| Formula | Functional | Remark | Result |
|---|---|---|---|
| glassy Sb34Se66 (at.%) | r2SCAN+rVV10 | a learned potential made the glass; this method failed its lab check; its conductivities tend to be low | Allen-Feldman thermal conductivity (600 K) 0.171 W/(m K) |
| amorphous Ta2O5 | r2SCAN+rVV10 | a learned potential made the glass; this method failed its lab check; its conductivities tend to be low | Allen-Feldman thermal conductivity (100 K) 0.360 W/(m K); Allen-Feldman thermal conductivity (150 K) 0.482 W/(m K); Allen-Feldman thermal conductivity (200 K) 0.571 W/(m K); Allen-Feldman thermal conductivity (250 K) 0.636 W/(m K); Allen-Feldman thermal conductivity (400 K) 0.750 W/(m K); Allen-Feldman thermal conductivity (500 K) 0.789 W/(m K) |